DFT results

Calculations on Sr2Pd3ZnGe4 (space group P-4m2, #115) with SevenNet-l3i5 (machine-learned potential) yield a bulk modulus of 75 GPa.

Calculations on BaFe4InO7 (space group F-43m, #216) with DFT (PBEsol) (remark: not the ground state) yield a heat of formation of -1.5 eV per atom.

With DFT-LDA, we obtain for BaFeSO6 (space group P312, #149) a magnetization M of 0.2 μB/atom.

With MACE-MPA-0 (machine-learned potential), we obtain for Fe2Ir4GaAl (space group P4/mmm, #123) a lowest zone-center optical phonon frequency (negative if imaginary) of 66.16 1/cm.

With optB86b-vdW, we obtain for MgHfNi4 (space group F-43m, #216) a DOS within ~0.2 eV of E_F of 0.704 states/eV per atom.

With DFT (PBEsol), we obtain for Co8Cu (space group I4/mmm) a transverse wave speed c_T in a polycrystalline solid of 3.365 km/s and a θ_D from the mean sound velocity of 511.2 K.

Calculations on BaLi2Pd (space group Cmcm, #63) with PET-OMat-S (machine-learned potential) yield a bulk modulus of 24 GPa.

With LAK, we obtain for Al2B6N5P3 (space group P3m1) (+1% uniaxial strain along [1-100]) a theoretical electronic band gap of 0.7 eV.